Calculated properties

Crystal & Symmetry & Theory & Shear modulus (Hill average) [GPa] & Young's modulus (Hill average) [GPa] & Elastic constant C11 [GPa] & Elastic constant C12 [GPa] & Elastic constant C13 [GPa] \\
\hline
Al$_2$CS & I$\bar{4}$2d, tetragonal & PBEsol & 66.76 & 168.2 & 174.5 & 85.49 & 90.63 \\